DFT results

harmonic transition-state theory on optB88-vdW//rev-vdW-DF2 gives the decomposition of adsorbed CH2CH to adsorbed C2H2 and adsorbed H on silicon-terminated TiSi(210) (indexed with b < c < a) (remark: the same calculation in rev-vdW-DF2 missed its lab check on barriers) a log10 of the rate constant of the forward reaction in s⁻¹ at 200 °C of 4.9, a log10 of the rate constant of the forward reaction in s⁻¹ at 300 °C of 6.3, a log10 of the rate constant of the forward reaction in s⁻¹ at 400 °C of 7.2 and a log10 of the reverse rate constant in s⁻¹ at 300 °C, per site at unit coverages of 6.6.

harmonic transition-state theory on optB88-vdW//rev-vdW-DF2 predicts that C2H2* + O* -> CHC* + OH* on Ru (10-15) (remark: the same calculation in rev-vdW-DF2 missed its lab check on barriers) has a log10(k_f/s⁻¹) at 200 °C, per site at unit coverages of -3.2, a log10(k_f/s⁻¹) at 300 °C, per site at unit coverages of -0.4, a log10(k_f/s⁻¹) at 400 °C, per site at unit coverages of 1.6 and a log10 of the reverse rate constant in s⁻¹ at 300 °C, per site at unit coverages of -2.0.

harmonic transition-state theory on r²SCAN+rVV10//rev-vdW-DF2 gives MoI* dissociation to Mo* and I* on Mo(110) at a preadsorbed Si coverage of 14.3 nm⁻² (lateral cell area: 1.12 nm²) (remark: the same calculation in rev-vdW-DF2 missed its lab check on clean surfaces' barriers; the surface itself rearranges; an adsorbed state may be short-lived; the layer rearranges into a higher form than its reference, and a lower one may exist) a log10 of the rate constant of the forward reaction in s⁻¹ at 200 °C of 9.6, a log10 of the rate constant of the forward reaction in s⁻¹ at 300 °C of 10.1 and a log10 of the rate constant of the forward reaction in s⁻¹ at 400 °C of 10.4.

harmonic transition-state theory on optB88-vdW//rev-vdW-DF2 gives the reaction Ir(C2H4)(Cp)* → Ir(Cp)* + C2H4* on Si-terminated IrSi(011) (axes b < a < c) (remark: the same calculation in rev-vdW-DF2 missed its lab check on barriers) a log10 of the rate constant of the forward reaction in s⁻¹ at 200 °C of 5.1, a log10 of the rate constant of the forward reaction in s⁻¹ at 300 °C of 6.4, a log10 of the rate constant of the forward reaction in s⁻¹ at 400 °C of 7.3 and a log10 of the reverse rate constant in s⁻¹ at 300 °C, per site at unit coverages of -0.1.

harmonic transition-state theory on RPBE//rev-vdW-DF2 predicts that scission of chemisorbed Ir(CH2CHCH) into adsorbed Ir and adsorbed CH2CHCH on Al/Ir-terminated IrAl(110) has a log10 of the rate constant of the forward reaction in s⁻¹ at 200 °C of -2.0, a log10 of the rate constant of the forward reaction in s⁻¹ at 300 °C of 0.7, a log10 of the rate constant of the forward reaction in s⁻¹ at 400 °C of 2.6 and a log10 of the reverse rate constant in s⁻¹ at 300 °C, per site at unit coverages of 9.1.

harmonic transition-state theory on r²SCAN+rVV10//rev-vdW-DF2 predicts that the conversion of adsorbed AlI3 and adsorbed CuCl into adsorbed AlClI3 and adsorbed Cu on Al-terminated θ-CuAl2(001) (remark: the same calculation in rev-vdW-DF2 missed its lab check on barriers; further bonds break past the saddle) has a log10(k_f/s⁻¹) at 200 °C, per site at unit coverages of 12.2, a log10(k_f/s⁻¹) at 300 °C, per site at unit coverages of 12.4 and a log10(k_f/s⁻¹) at 400 °C, per site at unit coverages of 12.5.

harmonic transition-state theory on rev-vdW-DF2 gives the reaction Al(CH3CH(CH2)CH3)2(EtCp)* → Al(CH3CH(CH2)CH3)2* + (EtCp)* on Al-terminated RuAl(100) (remark: this method missed its lab check on barriers; no saddle, and the path may rise further) a log10 of the rate constant of the forward reaction in s⁻¹ at 200 °C of 11.5, a log10 of the rate constant of the forward reaction in s⁻¹ at 300 °C of 11.6, a log10 of the rate constant of the forward reaction in s⁻¹ at 400 °C of 11.7, a log10 of the reverse rate constant in s⁻¹ at 300 °C, per site at unit coverages of 11.3 and a reactive sticking coefficient at 300 °C (log10) of 0.0.

harmonic transition-state theory on optB88-vdW//rev-vdW-DF2 predicts that the reaction SiH2Br* → SiHBr* + H* on Si-terminated C54-TiSi2(111) (remark: the same calculation in rev-vdW-DF2 missed its lab check on barriers) has a log10 of the rate constant of the forward reaction in s⁻¹ at 200 °C of 10.1, a log10 of the rate constant of the forward reaction in s⁻¹ at 300 °C of 10.5, a log10 of the rate constant of the forward reaction in s⁻¹ at 400 °C of 10.8 and a log10 of the reverse rate constant in s⁻¹ at 300 °C, per site at unit coverages of 9.1.

harmonic transition-state theory on RPBE//rev-vdW-DF2 predicts that CH3C(O)2CHC(CH3)O* dissociation into CH3C(CH)O* and CH3C(O)O* on Cu(111) has a log10 of the rate constant of the forward reaction in s⁻¹ at 200 °C of 10.2, a log10 of the rate constant of the forward reaction in s⁻¹ at 300 °C of 10.8, a log10 of the rate constant of the forward reaction in s⁻¹ at 400 °C of 11.3 and a log10 of the reverse rate constant in s⁻¹ at 300 °C, per site at unit coverages of -4.2.

harmonic transition-state theory on RPBE//rev-vdW-DF2 gives the reaction SiFCH3* → SiCH3* + F* on Si-terminated MnP-type RhSi(011) (axes b < a < c) a log10 of the rate constant of the forward reaction in s⁻¹ at 200 °C of 8.8, a log10 of the rate constant of the forward reaction in s⁻¹ at 300 °C of 9.5, a log10 of the rate constant of the forward reaction in s⁻¹ at 400 °C of 10.0 and a log10 of the reverse rate constant in s⁻¹ at 300 °C, per site at unit coverages of 7.2.

harmonic transition-state theory on RPBE//rev-vdW-DF2 gives the decomposition of surface-bound HCN to surface-bound CN and hydrogen adatom on Rh(111) a log10 of the rate constant of the forward reaction in s⁻¹ at 200 °C of 5.9, a log10 of the rate constant of the forward reaction in s⁻¹ at 300 °C of 7.3, a log10 of the rate constant of the forward reaction in s⁻¹ at 400 °C of 8.4, a log10 of the reverse rate constant in s⁻¹ at 300 °C, per site at unit coverages of 6.1 and a reactive sticking coefficient at 300 °C (log10) of -2.8.

harmonic transition-state theory on r²SCAN+rVV10//rev-vdW-DF2 predicts that the reaction CCN* → CN* + C* on Si-terminated NiSi2(111) (remark: the same calculation in rev-vdW-DF2 missed its lab check on barriers) has a log10 of the rate constant of the forward reaction in s⁻¹ at 200 °C of -10.0, a log10 of the rate constant of the forward reaction in s⁻¹ at 300 °C of -5.8, a log10 of the rate constant of the forward reaction in s⁻¹ at 400 °C of -2.8 and a log10 of the reverse rate constant in s⁻¹ at 300 °C, per site at unit coverages of 5.2.